* bismuth aluminum oxide BiAlO3 (space group P4mm), Bi-site Ge, 1 in 8: HSE06 calculated largest gap near E_F 1.442 eV, calculated energy of the lowest unoccupied state relative to the highest occupied state 1.442 eV, net magnetic moment of the simulation cell (spin only) 1 μB, maximum local spin moment 0.223 μB
* Pd3Ag (space group Pm-3m), (111) surface, 9.0 Å film: EAM (force field) surface energy per unit area 1.35 J/m2
* TaNbNi (space group Fddd): PBEsol mean atomic volume 15.2 Å3/atom
* Ga2B3N5 (space group Cm): GW (G0W0@PBE) calculated largest gap near E_F 4.041 eV, calculated energy of the lowest unoccupied state relative to the highest occupied state 4.041 eV
* FePd2Cu intermetallic, (100) thin film, about 8 Å thick ({110} on the underlying tetragonal axes), with Ag for the outermost Cu: r2SCAN DOS near E_F (about ±0.2 eV) 0.628 states/eV per atom, spin polarisation near the Fermi level -58.67 %, maximum local spin moment 3.540 μB
* FeCo2NiPd intermetallic (space group P-1): EAM (force field) mean atomic volume 12.0 Å3/atom
* MgLaPd intermetallic (space group P-62m), (10-10)-oriented surface, 19.8 Å film: HISS work function φ 2.75 eV
* RbNa2Bi intermetallic (space group Fm-3m), (110)-oriented surface, 11.3 Å film: HSE06 surface energy per unit area 0.23 J/m2
* GaAlBN3 (space group P21), B-site Ge, 1 in 6: MACE-MPA-0 (machine-learned potential) substitution energy E_sub 2.36 eV
* strontium magnesium chromium nitride SrMg2CrN4 (space group Pmn21): SevenNet-0 (machine-learned potential) Voigt–Reuss–Hill shear modulus 28.47 GPa, aggregate Young's modulus Y (VRH) 76.84 GPa, ν_H 0.349, isotropic aggregate V_P 5.834 km s⁻¹, v_t (polycrystal) 2.808 km s⁻¹, Debye temperature derived from elastic moduli 389.6 K
* ScAl2N3 (space group P3m1), neutral Al vacancy (site 2 of 4), 48-atom cell: DSH (remark: doubtful) calculated largest gap near E_F 2.229 eV
* LiH2AsOF6 (space group Imma), neutral F vacancy (site 1 of 2), 44-atom cell: r2SCAN+rVV10 (remark: doubtful: differences from other cells or methods may come from unequal k-meshes, smearings or other settings) maximum local spin moment 0.173 μB